{"compound": "FePdPtV", "space_group": "I4̄m2, no. 119", "method": "r²SCAN+rVV10", "remark": "doubtful: it includes the strain energy of another functional's geometry", "formation energy [eV/atom]": -0.34}
{"compound": "MoRu₂Si₃Zr₃", "space_group": "Cm, no. 8", "system": "neutral antisite Si on the Ru sublattice (SiRu), 27-atom cell", "method": "HISS", "density of states within about 0.4 eV of the Fermi level [states/eV per atom]": 0.244}
{"compound": "Ge₂Si", "space_group": "C2, no. 5", "method": "r2SCAN meta-GGA", "volume [Å³/atom]": 20.0}
{"compound": "MoPd₃Pt₃", "system": "film with its surfaces parallel to the (0001) planes, about 9 Å thick (on the ordered crystal's own axes), with Cu for the outermost Pd", "method": "GGA-PBEsol", "work function [eV]": 5.07}
{"compound": "CSi₆", "space_group": "R3m, no. 160", "system": "S dopant on a C site (SC) (site 1 of 2), 1 in 8", "method": "AM05", "remark": "doubtful: it includes the strain energy of another functional's geometry", "substitution energy [eV]": -2.58}
{"compound": "At₂Pb", "space_group": "R3̄m, no. 166", "system": "freestanding sheet, 2 layers", "method": "HSE06 hybrid DFT", "ionization energy [eV]": 6.26}
{"compound": "ordered Mg₀.₄Zn₀.₆S", "space_group": "Imm2, no. 44", "system": "neutral interstitial S (Sᵢ), 30-atom cell, from the pure elements", "method": "MS0", "remark": "doubtful: it includes the strain energy of another functional's geometry", "formation energy [eV]": 1.82}
{"compound": "NbOSc₃", "space_group": "R3̄m, no. 166", "system": "Ta dopant on a Nb site (TaNb), 1 in 7", "method": "GGA-PBEsol", "substitution energy [eV]": 0.24}